Computed values

Within PBEsol on r2SCAN geometries, interstitial Ta diffusion in hexagonal TiB₂ in P6/mmm (remark: not checked against measurements; may not be converged with the cell's size) is found to have a formation energy of the highest transition state for Ta migration, referenced to bulk Ta of 15.07 eV.